First-principles data

crystal	system	method	remark	result
gas-phase reaction Hf(iPr)4 → HfH(iPr)3 + propene	-	ωB97M-V//PBE0-D3(BJ)	not checked against measurements	ΔrH(298 K) 108.2 kJ/mol; reaction Gibbs free energy at 298 K and 1 bar 57 kJ/mol; reaction Gibbs free energy at 500 K and 1 bar 19 kJ/mol; reaction Gibbs free energy at 700 K and 1 bar -18 kJ/mol
gas-phase reaction Ge(OiPr)2 → Ge(OH)(OiPr) + propene	-	PBE0-D3(BJ)	not checked against measurements	ΔrH(298 K) 68.0 kJ/mol; entropy of reaction at 298 K and 1 bar 176 J/(mol K)
the gas-phase ligand exchange GeH4 + SiH3N(CH3)2 → GeH3N(CH3)2 + SiH4	-	PBE0-D3(BJ)//ωB97X-D3(BJ)	not checked against measurements	reaction enthalpy ΔHr (298 K) 45.7 kJ/mol
the gas-phase reaction CH3CHCHCCH → CH2CCHCCH + H2	-	ωB97M(2)//PBE0-D3(BJ)	not checked against measurements	heat of reaction, ΔH, at 298 K 187.9 kJ/mol
gas-phase reaction Nb(NtBu)H(NEt2)2 → Nb(NtBu)(NEt2) + HNEt2	-	r2SCAN-D4//PBE0-D3(BJ)	not checked against measurements; a ground state's spin is unsure	ΔrH(298 K) 297.8 kJ/mol
gas-phase reaction of PtCl2(CO) with SiH2Cl2 giving the oxidative-addition product PtH(SiHCl2)Cl2(CO)	-	PBE0-D3(BJ)//ωB97X-D3(BJ)	the same calculation in ωB97M-V missed its lab check on transition metals' reaction enthalpies; a species has a lower, rearranged form	reaction enthalpy ΔHr (298 K) -129.9 kJ/mol
the gas-phase reaction CH3CH2OH → C2H4 + H2O	-	r2SCAN-D4//PBE0-D3(BJ)	not checked against measurements	heat of reaction, ΔH, at 298 K 58.4 kJ/mol
the gas-phase insertion TiCpCl3 + SiCl2 → Ti(SiCl3)CpCl2	-	PBE0-D3(BJ)//ωB97X-D3(BJ)	the same calculation in ωB97M-V missed its lab check on transition metals' reaction enthalpies	reaction enthalpy ΔHr (298 K) -130.8 kJ/mol
gas-phase reaction InH2(SMe) → InH + MeSH	-	r2SCAN-D4//PBE0-D3(BJ)	not checked against measurements	ΔrH(298 K) 101.3 kJ/mol
gas-phase reaction WF6 + SiH3NHSiH3 → W(N(SiH3)2)F5 + HF	second reactant: a molecular model of an imide bridge; surface modeled: silicon nitride	PBE0-D3(BJ)//ωB97X-D3(BJ)	not checked against measurements	reaction enthalpy ΔHr (298 K) 39.8 kJ/mol
gas-phase reaction Al(CH3CH(CH2)CH3)2(acac) → Al(CH3CH(CH2)CH3)(CH3CHCH2)(acac) + CH3	acac: acetylacetonate	PBE0-D3(BJ)	not checked against measurements	heat of reaction, ΔH, at 298 K 334.2 kJ/mol; entropy of reaction at 298 K and 1 bar 195 J/(mol K)
gas-phase silylation reaction ReF6 + SiH4 → Re(SiH3)F5 + HF	-	ωB97M-V//ωB97X-D3(BJ)	not checked against measurements; strong spin-orbit coupling is left out	reaction enthalpy ΔHr (298 K) 45.0 kJ/mol; Gibbs free energy of the products relative to the reactants at 100 °C and 1 bar 37.4 kJ/mol; Gibbs free energy of the products relative to the reactants at 200 °C and 1 bar 35.3 kJ/mol; Gibbs free energy of the products relative to the reactants at 300 °C and 1 bar 33.2 kJ/mol; Gibbs free energy of the products relative to the reactants at 400 °C and 1 bar 30.9 kJ/mol
gas-phase ligand-exchange reaction MoOCl4 + BH3 → MoH(O)Cl3 + BH2Cl	-	ωB97M-V//ωB97X-D3(BJ)	not checked against measurements	reaction enthalpy ΔHr (298 K) -58.8 kJ/mol; Gibbs free energy of the products relative to the reactants at 100 °C and 1 bar -70.7 kJ/mol; Gibbs free energy of the products relative to the reactants at 200 °C and 1 bar -73.9 kJ/mol; Gibbs free energy of the products relative to the reactants at 300 °C and 1 bar -77.0 kJ/mol; Gibbs free energy of the products relative to the reactants at 400 °C and 1 bar -80.0 kJ/mol
gas-phase reaction Al(iPr-amd)I2 → Al(CH3)I2 + CH3CH(CH3)NC(CH3)NCHCH3	iPr-amd: N,N'-diisopropylacetamidinate	ωB97M-V//PBE0-D3(BJ)	not checked against measurements	heat of reaction, ΔH, at 298 K 289.1 kJ/mol
gas-phase reaction GaCp3 + H2O → GaCp2(OH) + CpH	-	ωB97M(2)//PBE0-D3(BJ)	not checked against measurements	ΔrH(298 K) -10.5 kJ/mol
gas-phase ligand-exchange reaction AlH(CH3)2 + BH3 → AlH2(CH3) + BH2CH3	-	r2SCAN-D4//ωB97X-D3(BJ)	not checked against measurements	reaction enthalpy ΔHr (298 K) -13.0 kJ/mol